K3O2Br in P4/mmm; HSE06; theoretical energy band gap 2.91 eV